Simulation summary

At the r2SCAN-D4/SMD//B3LYP-D4 level, the cleavage of the Hf–O bond of the hafnium silicate cluster model HfF3-OSi(OH)3 by HF2⁻ in water (3 further explicit waters, etchant at 1 mol/L, an alternative to the lowest path found, a path on which the metal first binds the new group) (remark: this method missed its lab check; the metal has fewer neighbors than in many solids, so may react far more easily than its film; the metal may hold too few waters; ωB97M-V's barriers on metals are below measured ones; forms with a further bridge, which can be much lower, were left out) shows a Gibbs energy barrier at 25 °C (largest rise from the reactants or any minimum reached first) of 39.8 kJ/mol.
According to ωB97X-D3(BJ), gaseous BMe2(OAc)⁺ (doublet, cation of: (acetato)dimethylborane) has a O-B-O angle of 86 degrees.
At the ωB97M-V//ωB97X-D3(BJ) level, the gas-phase dissociation AlCl(OH)2 → Al(OH)2 + Cl (remark: not checked against measurements) shows a bond dissociation energy at 0 K of 5.18 eV.
According to HSE06-D3(BJ)//r2SCAN+rVV10 with a ωB97M-V cluster correction, the reaction SnCl4(g) + H* → SnCl3* + HCl(g) (exchange with a surface group; the two bonds swap partners) at a surface Si atom on H-covered Si(110) (1.25 nm² cell) (remark: not checked against measurements) has an adsorption energy before reaction (negative if bound) of -0.44 eV, a reaction energy (from the separated reactants to the separated products) of -0.18 eV, a reaction energy (from the separated reactants to the adsorbed products, before desorption) of -0.43 eV and a desorption energy of the gaseous product of 0.25 eV.
According to rev-vdW-DF2//r2SCAN+rVV10, tricarbonyl(cycloheptatriene)molybdenum adsorbed on a full inhibitor layer of acetylacetone (enol) (bound by Hacac → C5H7O2* + ½ H2; 3.3 per nm²) on bare Mo(110) (1.54 nm² cell) (remark: not checked against measurements) has a molecular adsorption energy (negative if bound) of -0.58 eV.
At the PBE0-D3(BJ)//ωB97X-D3(BJ) level, the reactant complex of the gas-phase oxidative addition Rh(acac)(CO) + SiH2Cl2 → Rh(SiH2Cl)(acac)Cl(CO) (singlet; acac: acetylacetonate) (remark: not checked against measurements) shows an enthalpy at 298 K relative to the separated reactants of -85.5 kJ/mol.
According to r2SCAN meta-GGA, a silicon antisite on the hafnium site (SiHf) in hafnon (HfSiO4) (charge 0, Cs symmetry, local vibrational mode: the 3rd highest of 4, mostly of atoms other than the defect's Si, in a phonon gap) (remark: the structure may be metastable in r2SCAN) has a share of the mode's kinetic energy (on a Si 2.55 Å from the defect's Si) of 0.03.
According to TASK, C on Si's site near the interface of nitrided SiO2 on 4H-SiC(11-20) (6.8 Å into the 4H-SiC from interface 2, at a site bonded to 4 C) (remark: one site in one model; shallow levels aren't counted) has a stable charge across the gap of 4H-SiC of 0.00 e.
At the LAK on r2SCAN geometries level, an O atom (bonded to 3 Ga; to 3 Ga and 1 Zn without the defect; 2.71 Å from the defect) at an O vacancy (charge +2; the missing O was bonded to 1 In and 2 Ga; nearest metals Ga at 2.6 Å, In at 2.7 Å, Ga at 3.1 Å, Ga at 3.3 Å and Zn at 3.4 Å) in amorphous phase of In-Ga-Zn-O with 1:4:1 cation stoichiometry (remark: such values missed their lab check; a learned potential made the glass; includes a lasting rearrangement of the glass) shows a quadrupole coupling C_Q of ¹⁷O of 5.58 MHz.
According to transition-state theory on ωB97M-V//r2SCAN+rVV10, the reaction O-H* + Ru(dmpd)2 → O-Ru(dmpd)* + Hdmpd (Ru(dmpd)2 = bis(2,4-dimethylpentadienyl)ruthenium) on amorphous HfO2 with 6.7 OH/nm² (1.19 nm² cell, gas at 10 Pa) (remark: r2SCAN+rVV10 missed its lab check on sticking probabilities; an approximate top, which may be no true saddle; one patch of a glass that a learned potential made; the saddle may be that of another motion) has a log10 of the net rate per site in s⁻¹, ignoring competing reactions (150 °C) of -7.0, a log10 of the net rate per site in s⁻¹, ignoring competing reactions (250 °C) of -3.3, a log10 of the net rate per site in s⁻¹, ignoring competing reactions (350 °C) of -2.2 and a log10 of the net rate per site in s⁻¹, ignoring competing reactions (450 °C) of -2.1.
According to r2SCAN meta-GGA, interstitial N in MgO (Fm-3m) (remark: the guest may have taken a host atom's site) has a Bader charge of the N atom (defect charge -3) of -2.43 e.
According to LAK on r2SCAN geometries, an O atom (bonded to 4 In; 3.59 Å from the defect) at interstitial H (charge +1; as a hydroxyl; nearest metals In at 2.6 Å, In at 2.6 Å, In at 2.7 Å, In at 2.8 Å and In at 2.8 Å) in amorphous In-Zn mixed oxide with a molar In-to-Zn ratio of 1:1 (remark: such values missed their lab check; a learned potential made the glass; includes a lasting rearrangement of the glass) has a quadrupole coupling C_Q of ¹⁷O of -1.23 MHz.
At the optB88-vdW//rev-vdW-DF2 level, the reaction Rh(C2H4)2(Cp)* → Rh(cyclo[CCHCHCHCH])(C2H4)2* + H* on Rh(211) precovered with 15.7 H per nm² (1.78 nm² cell) (remark: the same calculation in rev-vdW-DF2 missed its lab check on clean surfaces' barriers) shows an activation barrier from the adsorbed reactant of 0.56 eV.
At the transition-state theory on optB88-vdW//r2SCAN+rVV10 level, the reaction [C2H5S2]* + MoO2Cl2 → Cl* + [C2H5S2]MoO2Cl at a full inhibitor layer of 1,2-ethanedithiol (bound by ethanedithiol + OH* → C2H5S2* + H2O; 2.7 per nm²) on amorphous Al2O3 with 7.2 OH/nm² (1.11 nm² cell, gas at 10 Pa) (remark: not checked against measurements; an unconfirmed saddle; in the adsorbed product the ligand only bridges to the surface; one patch of a glass that a learned potential made; the separated products may be too high; the slab has a lower form; with estimated vibrations) shows a log10 of the net rate per site in s⁻¹, ignoring competing reactions (250 °C) of 3.5, a log10 of the net rate per site in s⁻¹, ignoring competing reactions (400 °C) of 2.5 and a log10 of the net rate per site in s⁻¹, ignoring competing reactions (550 °C) of 1.8.
At the optB88-vdW//rev-vdW-DF2 level, B_ad on the Al/Sc-terminated (111) facet of Al3Sc (remark: the same calculation in rev-vdW-DF2 missed its lab check; the surface itself rearranges; an adsorbed atom has sunk below the surface) shows a formation energy (against BH3(g) and H2(g)) of -0.26 eV.
At the HSE06 (relaxed in HSE06) level, O interstitial in amorphous In-Ga-Zn-O (In:Ga:Zn = 1:3:2) (remark: a learned potential made the glass; not checked against measurements, and a related check on crystals missed) shows a standard deviation over sites of the transition level (0/-2) of 0.21 eV, a standard deviation over sites of the transition level (0/-1) of 0.25 eV, a standard deviation over sites of the transition level (-1/-2) of 0.24 eV, a standard deviation over sites of the transition level above valence band (0/-2) of 0.22 eV, a standard deviation over sites of the transition level above valence band (0/-1) of 0.27 eV and a standard deviation over sites of the transition level above valence band (-1/-2) of 0.24 eV.
At the DLPNO-CCSD(T)/CBS//B3LYP-D4 plus ωB97M-V/SMD solvation level, the cleavage of the Si–Ge bond by HF in water for the SiH(OH)2-GeH3 cluster model of SiGe (3 further explicit waters, etchant at 1 mol/L, associative path) (remark: this method missed its lab check; ωB97M-V's barriers for Ge and SiGe are far above those from measured etch rates) shows a Gibbs energy barrier at 25 °C (largest rise from the reactants or any minimum reached first) of 65.8 kJ/mol and a log10 of the Eyring rate per bond in s⁻¹ (25 °C, 1 mol/L of etchant) of 1.3.
At the HSE06 (relaxed in HSE06) level, Cl on O's site in amorphous In-Zn oxide (In:Zn = 1:2) (at an O site originally bonded to Zn at 2.02 Å, In at 2.09 Å, In at 2.13 Å, Zn at 2.22 Å, Fermi level at the conduction band minimum, against ½Cl2 and ½O2) (remark: a learned potential made the glass; not checked against measurements; one site in one model; may include the glass's own relaxation; the ion has left its site, so it's more like an interstitial near a neutral vacancy) shows a formation energy (charge -1) of 1.96 eV.
At the B2GP-PLYP-D3(BJ)//ωB97X-D3(BJ) level, ion-pair production in the gas phase (e + MnH(CO)2 → Mn(CO)2⁺ + H⁻ + e) (remark: not checked against measurements; a ground state's spin is unsure; spin-contaminated) shows a thermochemical threshold energy at 0 K of 8.02 eV.
At the HSE06-D3(BJ)//r2SCAN+rVV10 level, the reaction BH3(g) → BH2* + H* (dissociative adsorption) at the two atoms of one dimer (bare Ge and bare Ge) on clean Ge-terminated Si(001)-(2×1) (2.36 nm² cell) (remark: r2SCAN+rVV10 missed its lab check on barriers) shows an activation barrier (from the adsorbed state) of 0.13 eV, a transition-state energy (relative to the separated reactants) of -1.36 eV and a reverse barrier of 0.11 eV.
At the rev-vdW-DF2 level, CO* dissociation to C* and O* on the Ir(211) surface in the presence of preadsorbed oxygen (3.7 atoms/nm²) (1.09 nm² cell) (remark: this method missed its lab check on clean surfaces' barriers) shows an activation barrier from the adsorbed reactant of 2.64 eV, a reverse activation barrier from the separately adsorbed products of 0.72 eV, an energy of the transition state relative to the gas-phase reactant of 0.59 eV and an energy of the transition state less that on the clean surface, both relative to the gas of 0.97 eV.
At the r2SCAN+rVV10 level, Y-substituted Pbca Hf0.5Zr0.5O2 (antipolar orthorhombic), Y/(all cations) = 18.8%, compensating O vacancy site fraction = 4.69% (stress-free, one quasi-random Hf13Zr13Y6O61 cell) (remark: the antipolar phase is strongly distorted; a more distorted form of the stress-free antipolar phase is lower) shows a volume per cation site of 34.22 Å³.
At the LC-ωPBE-D3(BJ)/SMD//B3LYP-D4 level, the aqueous cleavage of the In-O bond of In(OH)2(H2O)-OSn(OH)3 (a cluster model of an oxide of In, Ga, Zn or Sn, such as IGZO or ITO) by HCl (3 further explicit waters, etchant at 1 mol/L, its parts already together, a path on which the metal first binds the new group) (remark: this method missed its lab check; includes the metal's uptake of water; the metal may hold too few waters; forms with a further bridge, which can be much lower, were left out) shows a Gibbs energy of the reactant complex relative to the separated reactants (25 °C) of -121.8 kJ/mol, a Gibbs energy of the first transition state relative to the separated reactants (In-Cl forms, 25 °C) of -88.3 kJ/mol, a Gibbs energy of the intermediate relative to the separated reactants (with the bond whole and a new group other than water on the metal, 25 °C) of -144.5 kJ/mol, a Gibbs energy of the second transition state relative to the separated reactants (In-O breaks, 25 °C) of -98.9 kJ/mol and a Gibbs energy of the product complex relative to the separated reactants (25 °C) of -104.2 kJ/mol.
At the HSE06 hybrid DFT level, a fluorine interstitial defect (F(i)) in low quartz (SiO2) (charge 0, spin 1/2, about C1 symmetry, nucleus: Si with 1 F at 1.62 Å and 4 O at 1.62 to 2.04 Å, 2.04 Å from the atom with the most spin) (remark: the isotropic part lacks core polarization) shows a principal ²⁹Si hyperfine value (smallest in size) of 8.31 MHz, a principal ²⁹Si hyperfine value (middle in size) of 9.67 MHz and a principal ²⁹Si hyperfine value (largest in size) of 10.2 MHz.
At the scalar-relativistic Hartree-Fock level, an isolated pair of neutral Li and Ne atoms (lowest electronic state found, relative to the separate atoms) (remark: not checked against measurements) shows an interaction energy (0.6 Å apart) of 73.63 eV, an interaction energy (0.7 Å apart) of 45.02 eV, an interaction energy (0.8 Å apart) of 27.03 eV, an interaction energy (0.9 Å apart) of 16.17 eV, an interaction energy (1 Å apart) of 9.691 eV and an interaction energy (1.1 Å apart) of 5.834 eV.
At the r2SCAN-D4/SMD//B3LYP-D4 level, the reaction of TaO(OH)2–OTaO(OH)2 (model compound for Ta2O5) with HF and the H3O⁺ ion that cleaves the Ta–O linkage in water (3 further explicit waters, etchant at 1 mol/L, its parts already together, a path on which the metal first binds the new group) (remark: this method missed its lab check; the change with temperature is unreliable; the metal has fewer neighbors than in many solids, so may react far more easily than its film; the metal may hold too few waters; ωB97M-V's barriers on metals are below measured ones; forms with a further bridge, which can be much lower, were left out) shows a log10 of the Eyring rate per bond in s⁻¹ (80 °C, 1 mol/L of preassociated etchant) of 2.8.
At the rev-vdW-DF2 level, a single Mg adatom on graphene (remark: the same calculation in r2SCAN+rVV10 missed its lab check on barriers) shows a hopping diffusion barrier in the easiest direction of 0.002 eV.
At the r2SCAN meta-GGA level, a Zn atom (bonded to 4 O; 2.92 Å from the defect) at an O vacancy (charge 0; the missing O was bonded to 2 In and 2 Zn; nearest metals Zn at 1.6 Å, Zn at 1.8 Å, In at 1.9 Å, In at 2.8 Å and Zn at 2.9 Å) in amorphous In-Zn mixed oxide with a molar In-to-Zn ratio of 1:3 (remark: such values missed their lab check; a learned potential made the glass) shows a quadrupole coupling C_Q of ⁶⁷Zn of 34.8 MHz and a field-gradient asymmetry η of 0.68.
According to rev-vdW-DF2, H abstraction from adsorbed cyclo[CH2CH2CH2CH2CH2CH2] giving adsorbed cyclo[CH2CH2CH2CH2CH2CH] and adsorbed H on Si-terminated C54-TiSi2(111) (remark: not checked against measurements) has a reaction energy (each species adsorbed separately) of 0.09 eV.
According to ωB97M-V//ωB97X-D3(BJ), gaseous AlMe2 (name: dimethylaluminium) has a Al 3p share of the extra electron's orbital in the relaxed anion of 36 %, a Al 3s share of the extra electron's orbital in the relaxed anion of 34 %, a C 2p share of the extra electron's orbital in the relaxed anion of 10 %, a H 1s share of the extra electron's orbital in the relaxed anion of 6 %, a C 2s share of the extra electron's orbital in the relaxed anion of 4 % and a share of the extra electron's orbital in the relaxed anion that lies outside the free atoms' occupied shells of 10 %.
According to r2SCAN meta-GGA, a Ga atom (bonded to 4 O; 3.58 Å from the defect) at an O vacancy holding one H (charge +1; as H on metal; the missing O was bonded to 1 Ga and 3 Zn; nearest metals Ga at 1.9 Å, Zn at 2.1 Å, Zn at 2.7 Å, Zn at 3.3 Å and Zn at 3.4 Å) in low-density a-InGaZnO4 (ρ = 5.53 g/cm³) (remark: such values missed their lab check; a learned potential made the glass) has a quadrupole coupling C_Q of ⁷¹Ga of 12.2 MHz and a field-gradient asymmetry η of 0.84.
According to r2SCAN+rVV10, wurtzite AlN alloyed with Zn and Si at 16.7% and 16.7% of the cation sites, respectively ((0001) film at +1% biaxial strain, one quasi-random Al32Zn8Si8N48 cell, single domain) (remark: not checked against measurements) has an elastic constant C11 of 368 GPa, an elastic constant C12 of 122 GPa, an elastic constant C13 of 104 GPa, an elastic constant C33 of 363 GPa and an elastic constant C44 of 113 GPa.